{"compound": "Y2Ge2O7", "space_group": "P21/c, No. 14", "system": "(10-2) slab", "method": "DFT (r2SCAN)", "ionisation energy [eV]": 6.66}
{"compound": "La2MgPtO6", "space_group": "P21/c, No. 14", "system": "(111) slab", "method": "DFT (r2SCAN)", "ionisation energy [eV]": 5.58}
{"compound": "Sr5Au2O8", "space_group": "I4/mmm, No. 139", "system": "(101) slab", "method": "DFT (r2SCAN)", "ionisation energy [eV]": 4.74}
{"compound": "tetragonal LiInO2", "system": "(100) slab", "method": "r2SCAN+rVV10", "ionisation energy [eV]": 5.65}